{"compound": "HfMgN2", "space_group": "I41/amd", "method": "a calculation of effective masses (r²SCAN on HSE06's structure, without spin-orbit coupling)", "mean hole effective mass m_h* [m_0]": 0.63, "DOS effective mass of electrons m_de [m_0]": 0.38, "electron effective mass in the lightest direction [m_0]": 0.20, "electron effective mass in the heaviest direction [m_0]": 1.38, "vertical energy gap from the conduction band edge to the next band up [eV]": 2.43, "valence-band density-of-states effective mass in r2SCAN [m_0]": 1.34}
{"compound": "Bi2RbF7", "space_group": "Cmm2", "method": "r²SCAN, averaged at 300 K", "mean hole effective mass m_h* [m_0]": 1.81}
{"compound": "V2LuK2RbO8", "space_group": "P-3m1", "method": "r²SCAN, averaged at 300 K", "mean hole effective mass m_h* [m_0]": 5.34}
{"compound": "Ga2CaAs2", "space_group": "P63/mmc", "method": "r²SCAN+rVV10, averaged at 300 K", "mean hole effective mass m_h* [m_0]": 0.132}
{"compound": "double perovskite MoZnBa2O6", "method": "a calculation of effective masses (r²SCAN on HSE06's structure, without spin-orbit coupling)", "mean hole effective mass m_h* [m_0]": 1.03, "DOS effective mass of electrons m_de [m_0]": 3.39, "electron effective mass in the lightest direction [m_0]": 1.59, "electron effective mass in the heaviest direction [m_0]": 1.59, "vertical energy gap from the conduction band edge to the next band up [eV]": 0.90, "hole DOS mass [m_0]": 9.64}
{"compound": "silver tetrachloroaurate (AgAuCl4)", "space_group": "C2/c", "method": "r²SCAN, averaged at 300 K", "mean hole effective mass m_h* [m_0]": 3.34}
{"compound": "HfTl2Se3", "space_group": "P21/m", "method": "r²SCAN+rVV10, averaged at 300 K", "mean hole effective mass m_h* [m_0]": 0.32}
{"compound": "rock salt lead selenide", "method": "r²SCAN+rVV10, averaged at 300 K", "mean hole effective mass m_h* [m_0]": 0.15, "measured": "hole mass 0.34 m_e (weighted average)"}
{"compound": "PbAlI5", "space_group": "I-4", "method": "r²SCAN+rVV10, averaged at 300 K", "mean hole effective mass m_h* [m_0]": 0.34}
{"compound": "CoSCl", "space_group": "Pmmn", "method": "r²SCAN+rVV10, averaged at 300 K", "mean hole effective mass m_h* [m_0]": 0.28}
{"compound": "Cd2BiAs3Cl4", "space_group": "Pm", "method": "r²SCAN+D4, averaged at 300 K", "mean hole effective mass m_h* [m_0]": 0.27}
{"compound": "lithium hydroxide (LiOH)", "space_group": "P4/nmm", "method": "r²SCAN, averaged at 300 K", "mean hole effective mass m_h* [m_0]": 3.43}
{"compound": "alpha-Hg3S2Cl2", "method": "r²SCAN, averaged at 300 K", "mean hole effective mass m_h* [m_0]": 2.605}
{"compound": "chalcopyrite ZnSiAs2", "space_group": "I-42d", "method": "r²SCAN+rVV10, averaged at 300 K", "mean hole effective mass m_h* [m_0]": 0.35}
{"compound": "tetragonal rutile tin dioxide", "method": "r²SCAN, averaged at 300 K", "mean hole effective mass m_h* [m_0]": 1.59}
{"compound": "AuLuCs2I6", "space_group": "Fm-3m", "method": "r²SCAN+rVV10, averaged at 300 K", "mean hole effective mass m_h* [m_0]": 0.62}